Formula	Space group	Functional	Remark	Result
Ni₂In	Fd3̄m	GGA-PBEsol	-	Poisson's ratio (Voigt–Reuss–Hill average) 0.392; v_L (polycrystal) 4.664 km s⁻¹; polycrystalline shear wave velocity 1.967 km s⁻¹; Debye temperature derived from elastic moduli 278.5 K
TaW₃	Immm	GGA-PBEsol	-	Poisson's ratio (Voigt–Reuss–Hill average) 0.304; v_L (polycrystal) 4.992 km s⁻¹; polycrystalline shear wave velocity 2.651 km s⁻¹; Debye temperature derived from elastic moduli 349.4 K
Sr2CdAu	Amm2	GGA-PBEsol	-	Poisson's ratio (Voigt–Reuss–Hill average) 0.329; v_L (polycrystal) 2.776 km s⁻¹; polycrystalline shear wave velocity 1.401 km s⁻¹; Debye temperature derived from elastic moduli 148.9 K
YRhF₆	R3̄	GGA-PBEsol	doubtful	Poisson's ratio (Voigt–Reuss–Hill average) -0.064; harmonic average of the effective mass of holes over crystal directions 4.699 m₀